Calculations on PbBi6O12 (R-3) with hybrid DFT (HSE06) yield a theoretical band-gap energy of 0.1 eV.
With DFT (r2SCAN), we obtain for Ba8PdPt2In (P2/m) an asymmetry parameter η of the Pd EFG tensor of 0.04, a Vzz(Pt) of -8.67 ×10²¹ V/m² and an asymmetry parameter η of the Pt EFG tensor of 0.07.
Calculations on Ga4Se3S (P63mc) with HSE06+SOC yield an intrinsic Seebeck coefficient along the a axis at 900 K of -808 uV/K.
With r2SCAN+SOC, we obtain for Mn3PdAl4 (Pmmm) a magnetic anisotropy energy density of 0.023 MJ/m³ and a magnetic anisotropy energy (MAE) of 0.0053 meV per magnetic atom.